Simulation summary

1. AgZn3InTe5 (space group P1): MACE-MPA-0 (machine-learned potential) K0 42 GPa
2. PtAlSi (space group P4/nmm): PBEsol K0 156 GPa
3. LaBiO2S (space group I4mm): PBEsol K0 78 GPa
4. Lu3Sb2S (space group P-3m1): MACE-MPA-0 (machine-learned potential) K0 71 GPa
5. fluorite-type SrBr2: PBEsol K0 32 GPa
6. WNi2 (space group P6/mmm): PBEsol K0 280 GPa
7. Zr3As4 (space group I-43d): PET-OMAD-S (machine-learned potential) K0 122 GPa
8. SnB2TiSe6 (space group R-3): SevenNet-l3i5 (machine-learned potential) K0 35 GPa
9. Ga4S4TeSe (space group Imm2): PBEsol K0 28 GPa
10. MgCa2F6 (space group P-31m): PET-MAD-S 1.6+D3(BJ) (machine-learned potential) K0 82 GPa
11. LaPd2In (space group R-3m): PBEsol K0 83 GPa
12. YSc3O8 (space group Cm): MACE-MPA-0 (machine-learned potential) K0 168 GPa